DFT results

Task: estimate the hybrid DFT (HSE06) result for the trigonal CaAs2O6 (0001) surface (space group P-31m, trigonal) (top layer half a plane of Ca, then 3 O, from the bulk band edges).
Answer: electron affinity 0.00 eV